First-principles data

According to GGA-PBEsol, Ti3Ta2NbGeSi2 [Amm2] has a theoretical VBM–CBM gap of 0.0 eV.
According to GGA-PBEsol, substitutional Si on the Al site (Si_{Al}) in V6AlSn [Pm-3] (1 out of 4) has a substitutional energy of -1.5 eV.